DFT results

Formula; Space group; Case; Method; Result
Pt₂Cu; P-1, triclinic; neutral vacant Cu site (Vac_Cu) (next to 4 Cu and 8 Pt), 36-atom supercell; DFT (PBEsol); DOS near EF (about ±0.4 eV) 0.907 states/eV per atom
Sr3Ti2RuO9; P-3m1; Rb substituting for Sr (site 2 of 2), 1 in 6; DFT (PBEsol); "DOS near EF (about ±0.4 eV) 0.212 states/eV per atom; spin polarization P close to the Fermi level -15.06 %; total magnetic moment per cell 4.965 Bohr magnetons; highest spin magnetic moment among all atomic sites 1.382 Bohr magnetons"